Simulation summary

ordered Ga0.5Al0.5Sb (P3m1, no. 156)
functional: DFT-PBEsol
calculated smallest direct gap: 0.342 eV

W2GeSi3 (Amm2)
functional: BLYP
formation energy: 0.1 eV/atom

Pt6GeSi2 (P-6)
functional: PET-OMat-S (machine-learned potential)
remark: without LO-TO splitting
highest zone-center phonon: 353 cm-1

Li2PtIn (F-43m)
functional: DFT-PBEsol
volume: 16 Å³/atom

ordered Ba0.5Sr0.5ZrO3 (Pmm2, no. 25)
functional: MACE-MPA-0 (machine-learned potential)
remark: without LO-TO splitting
highest zone-center phonon: 746 cm-1

In2SbBi (R3m, no. 160), +0.8% biaxial strain in the (0001) plane
functional: PET-OMAD-S (machine-learned potential)
volume: 37 Å³/atom

MgCuPCl (Pmm2), at 3 GPa
functional: DFT-PBE
lattice constant a: 3.365 Å
lattice constant b: 4.152 Å
lattice constant c: 5.988 Å
density: 3.063 g/cm³
mean distance to the nearest neighbour: 2.314 Å
shortest distance from Mg to its first shell of neighbours: 2.423 Å

PbS, nanosheet
functional: DFT (LDA)
ionization potential: 4.6 eV

Zr3Cl4F2, nanosheet, +0.75% uniaxial strain in its plane, at right angles to a shortest lattice vector
functional: PW91
hole mass (harmonic mean over directions): 0.527 m_e

WNBr (Cmmm, no. 65)
functional: CHGNet 0.3.0 (machine-learned potential)
volume: 17 Å³/atom

MnCdSeTe (P3m1, no. 156)
functional: DFT-PBE
volume: 24 Å³/atom

ordered Sn0.125Si0.375Ge0.5 (Pmm2, no. 25), -1% biaxial strain in the (001) plane
functional: GFN1-xTB (tight binding)
remark: without LO-TO splitting
highest zone-center phonon: 349 cm-1